## Sc4In3N7 [Imm2], Al substituting for In (site 3 of 3), 1 in 6
DFT-HSE06 results
remark: doubtful: it includes the strain energy of another functional's geometry
energy of substitution: -2.61 eV

## InP [#136], (100)-oriented surface, 10.8 Å thick
DFT-PBEsol results
calculated Eg: 1.12 eV
experimental value: InP (F-43m): band gap 1.3 eV (p-type)